First-principles data

Task: estimate the PW91 result for GeSi2 (Imm2).
Answer: wavenumber of the lowest-lying optical phonon at the Brillouin zone centre (negative if imaginary) 101.9 cm^-1

Task: estimate the PET-OMAD-S (machine-learned potential) result for ZrMoN₂ (P-3m1) (P-3m1 order with 8% unlike pairs).
Answer: transverse elastic wave velocity in the polycrystal 4.138 km/s and θD from the mean sound velocity 619.5 K